Calculated properties

formula  symmetry  case  functional  remark  solute-vacancy binding energy (positive if they attract) [eV]
W2C (ditungsten carbide)  P-31m  Ga diffusing by the vacancy mechanism, substituting for W, as a complex with a vacant W site  PBEsol on r2SCAN geometries  not checked against measurements  0.65
Ru1 Ti1  Pm-3m  Sn diffusing by the vacancy mechanism, substituting for Ru, as a complex with a vacant Ru site  PBEsol on r2SCAN geometries  not checked against measurements; a structure wasn't relaxed in its final electronic state  0.09
TaC (tantalum carbide)  Fm-3m  Rh diffusing by the vacancy mechanism, substituting for Ta, as a complex with a vacant Ta site  optB86b-vdW on r2SCAN geometries  not checked against measurements  0.33
Al3 Ru2  I4/mmm  Pt diffusing by the vacancy mechanism, starting from an Pt_Al–V_Al pair, whose minimum-energy arrangement puts Pt on the Ru sublattice  RPBE on r2SCAN geometries  not checked against measurements; the host rearranges differently round the pair and the lone vacancy  0.69
PtAl2 (platinum dialuminide)  Fm-3m  Cu diffusing by the vacancy mechanism, substituting for Al, as a complex with a vacant Al site  optB86b-vdW on r2SCAN geometries  not checked against measurements  -0.01
IrAl  Pm-3m  Re migration by the vacancy mechanism, on Al's site, paired with a vacancy of Al  r²SCAN  not checked against measurements; the ideal crystal is unstable in this method  0.24
TaSi2 (tantalum disilicide)  P6_222  In diffusing by the vacancy mechanism, substituting for Si, as a complex with a vacant Si site  RPBE on r2SCAN geometries  not checked against measurements  0.25
MoC (molybdenum monocarbide)  P-6m2  Os diffusing by the vacancy mechanism, substituting for C, as a complex with a vacant C site  RPBE on r2SCAN geometries  not checked against measurements; the host rearranges differently round the pair and the lone vacancy  1.28